First-principles data

Crystal	Symmetry	System	Theory	Remark	Result
an O vacancy in amorphous In-Ga-Zn oxide (In:Ga:Zn = 2:3:1)	-	174-atom sample no. 2	HSE06 + transition-state theory with r2SCAN prefactors	a learned potential made the glass; not checked against measurements; corrected for the glass's own relaxation	log10 D$_{0}$ (cm²/s), q = +2, 100–400 °C -1.6
ferroelectric orthorhombic (Pca2_1) Hf$_{0.5}$Zr$_{0.5}$O$_{2}$ with 1.56% uncompensated oxygen vacancies (per O site)	-	in-plane lattice fixed to the polar phase's (001) plane at +2% biaxial strain, most stable orientation of this phase, one Hf$_{16}$Zr$_{16}$O$_{63}$ special quasirandom structure	HSE06 on r2SCAN+rVV10 geometries	not checked against measurements	film energy relative to the polar orthorhombic phase (Pca2_1) film -9.7 meV per formula unit
Al2SbAs	P-4m2	Mo on Al's site, an ordered alloy	DD-RSH-CAM	spin-orbit coupling matters here, and is left out; less sure for a partly filled d or f shell	(0/+) CTL above the VBM 0.47 eV; donor ionization energy (0/+) 0.95 eV
interstitial O in a non-crystalline In-Ga-Zn mixed oxide (In:Ga:Zn = 1:2:1 by moles of metal)	-	at a site where it rests at charge 0 as a peroxide ion, with O bonded to Ga at 1.93 Å, Zn at 1.99 Å, and O bonded to Ga at 1.84 Å, Fermi level at the conduction band minimum, against ½O2	HISS	a learned potential made the glass; not checked against measurements, and a related check on crystals missed; one site in one model	defect formation energy, q = 0 0.71 eV; defect formation energy, q = -2 -2.45 eV